Computed values

## PbInSe2Br [No. 11]
r2SCAN+rVV10 shifted to the HSE06 gap results
long-wavelength refractive index: 2.71
high-frequency dielectric constant: 7.34
RI at 589 nm: 3.05
Δn (long-wavelength limit): 0.334
birefringence at 589 nm: 0.542
E_onset (direct absorption, α = 1/μm): 2.50 eV

## Pb(OH)I [Pnma]
r²SCAN results
electron effective mass for density of states calculations: 1.3 mₑ
NC (300 K): 3.7e+19 cm^-3
energy separation between the two lowest conduction bands: 0.00 eV
hole eff. mass: 1.3 mₑ
density of states effective mass of holes: 2.7 mₑ
effective density of states at the valence band edge at 300 K: 1.1e+20 cm^-3

## Sr2CaZn2Ge2 [R-3m]
r2SCAN+rVV10 results
N_4d(EF) of Sr in states/(eV·Sr atom): 0.62
N_3d(EF) of Ca in states/(eV·Ca atom): 0.23
N_3d(EF) of Zn in states/(eV·Zn atom): 0.003
N_4s(EF) of Ge in states/(eV·Ge atom): 0.006
N_4p(EF) of Ge in states/(eV·Ge atom): 0.093

## Np2Ir3Zn [No. 166]
r²SCAN results
resistivity × MFP, worst axis: 17.8 ×10⁻¹⁶ Ω m²
current spin polarisation P: -3 %

## ZrAu6Zn5 [No. 65]
r²SCAN results
N_4d(EF) of Zr in states/(eV·Zr atom): 1.03
N_5d(EF) of Au in states/(eV·Au atom): 0.067
N_3d(EF) of Zn in states/(eV·Zn atom): 0.005

## AgHgAlF6 [No. 163]
r²SCAN results
heat of formation: -2.48 eV per atom

## LaCu2Sb2O4S2 [No. 139]
r2SCAN+rVV10 results
interband part of Im ε(ω) at a photon energy of 3 eV: 3.3
interband part of Im ε(ω) at a photon energy of 5 eV: 4.4

## C10H8O4 [C2/c]
r2SCAN+rVV10 results
electron effective mass for density of states calculations: 4.4 mₑ
NC (300 K): 2.3e+20 cm^-3
energy separation between the two lowest conduction bands: 0.14 eV
hole eff. mass: 4.4 mₑ
density of states effective mass of holes: 7.1 mₑ
effective density of states at the valence band edge at 300 K: 4.8e+20 cm^-3

## Zr2InS [No. 160]
r²SCAN results
magnitude of the S quadrupole coupling constant: 0.087 MHz
highest nuclear quadrupole resonance frequency of sulfur: 0.043 MHz

## Zr4Pd3Pt [No. 6]
r²SCAN results
volume: 19.0 Å³ per atom

## PuAu2Si2 [No. 139]
r²SCAN results
absolute value of the spin moment μS at the Pu site (SOC included): 4.90 μB

## Pd8ZnP2 [No. 12]
r²SCAN results
reflectivity for light of wavelength 450 nm: 53 %
reflectivity for light of wavelength 550 nm: 54 %
reflectivity for light of wavelength 633 nm: 57 %
reflectivity for light of wavelength 650 nm: 58 %

## KMnSn3O8 [No. 8]
r2SCAN+U shifted to the HSE06 gap results
nb(589 nm): 1.90
index of refraction at 589 nm along a principal axis tilted 10° from a: 1.92
refractive index at 34° from [001] at a wavelength of 589 nm: 1.97

## Sc5SnTe5 [C2/m]
r2SCAN+rVV10 results
ħω_p (intraband, unscreened): 2.57 eV
minimum principal-axis bare plasma energy ħω_p,min: 2.40 eV
energy of the lowest plasmon mode: 16.27 eV
solar absorptance of an opaque sample: 62 %
T_vis of a 10 nm film: 37 %
energy width ΔE of the hyperbolic window: 0.00 eV

## CoSbTe [P2/m], 121Sb Mössbauer spectrum
r²SCAN results
isomer shift at Sb nuclei (InSb standard): -0.40 mm/s
nuclear quadrupole coupling constant of antimony: 3.70 mm/s
electric field gradient Vzz at Sb: 8.44 ×10²¹ V/m²
EFG asymmetry (Sb): 0.98

## RhPd2Zn3 [No. 123]
r²SCAN results
heat of formation: -0.58 eV per atom

## CuZnAuO4 [No. 74]
r2SCAN+U results
mean net atomic charge of Cu from Bader analysis: 1.28 e
mean net atomic charge of Zn from Bader analysis: 1.39 e
mean net atomic charge of Au from Bader analysis: 1.21 e
mean net atomic charge of O from Bader analysis: -0.97 e

## PtCuAgAu [No. 99]
r²SCAN results
colour parameter L*: 84
CIELAB red-green coordinate a*: 0.00
CIELAB b*: 5
chroma C*: 5

## CrAu14Zn [Amm2]
r²SCAN results
mean net atomic charge of Cr from Bader analysis: 0.97 e
mean net atomic charge of Au from Bader analysis: -0.11 e
mean net atomic charge of Zn from Bader analysis: 0.59 e

## La5Co3 [No. 2]
r²SCAN results
smallest cobalt–cobalt separation d_min: 2.27 angstrom
shortest La–Co distance: 2.39 angstrom

## Zr6NiTe2 [No. 189]
r²SCAN results
absorption cross section per unit volume of a small sphere in water from 400 to 700 nm: 14 μm²/μm³
absorption cross section per unit volume of a small sphere in water from 700 to 1350 nm: 4.6 μm²/μm³

## K2AgYBr6 [No. 14]
r2SCAN+rVV10 shifted to the HSE06 gap results
long-wavelength refractive index: 1.83
high-frequency dielectric constant: 3.37
RI at 589 nm: 1.88
Δn (long-wavelength limit): 0.012
birefringence at 589 nm: 0.014
Abbe value: 28

## K2PaTeO6 [No. 99]
r²SCAN results
real relative permittivity (n² − k²) at 633 nm: 4.5
optical dielectric constant (imaginary part, 633 nm): 0.05

## Y2FeIr3 [No. 166]
r²SCAN results
maximum spin moment within an atomic sphere: 2.93 μB